Calculated properties

compound; symmetry; functional; result
C13H14ClNO7S; P-1; r²SCAN+rVV10; volume per atom 10 Å3/atom
La5Sn3I; P6_3/mcm; r²SCAN; "Drude plasma frequency 1.38 eV; √⟨v_F²⟩ 2.40 ×10⁵ m/s; resistivity–mean free path product (ρλ) 66.1 ×10⁻¹⁶ Ω m²; lowest plasma frequency ωp 1.10 eV; max. plasma freq. 1.82 eV; ρλ product along the best axis 39.7 ×10⁻¹⁶ Ω m²"
Cu2FeSiSe4; I-42m; r²SCAN; "m*_DOS (electrons) 3.8 m_0; conduction-band effective DOS at 300 K 1.9e+20 cm^-3; energy offset of the next same-spin conduction band 0.25 eV; hole effective mass mp* 1.7 m_0; DOS effective mass m*_DOS (holes) 2.5 m_0; effective density of states at the valence band edge at 300 K 1e+20 cm^-3"
BaCuAgSb2; I-4m2; r²SCAN+rVV10; DOS at EF 0.31 per eV per atom